Simulation summary

compound & space group & functional & remark & average electron effective mass [m_e] \\
\hline
SrSnN2 & I-42d & mBEEF & - & 0.28 \\
BeCd2Zn5S8 & R3m & PBEsol & - & 0.18 \\
LaHBrI & P63mc & r²SCAN+rVV10 & - & 1.62 \\
MgZn3Se2Te2 & P3m1 & PBEsol & - & 0.10 \\
scandium gallium aluminum nitride ScGaAlN$_3$ & I4mm, no. 107 & PBEsol & doubtful & 0.24 \\
AgCdIrH6 & F-43m & r2SCAN & - & 0.61 \\
ZrSi$_2$C$_3$ & Imm2, no. 44 & TASK & - & 0.34 \\
ordered Rb$_{0.5}$K$_{0.5}$Cl & Fm$\bar{3}$m, no. 225 & SOGGA & - & 0.37 \\
calcium silver sulfide CaAg$_2$S$_2$ & P$\bar{3}$m1, no. 164 & TASK & - & 0.26 \\
Ba$_2$As$_2$O$_7$ & Imma, no. 74 & TM & - & 0.31 \\
Cs$_4$Na$_2$Li$_2$TeSe$_3$ & Fmm2, no. 42 & r²SCAN+D3(BJ) & - & 0.28 \\
Rb$_2$CdF$_2$Cl$_2$ & I4/mmm, no. 139 & r2SCAN & - & 0.49 \\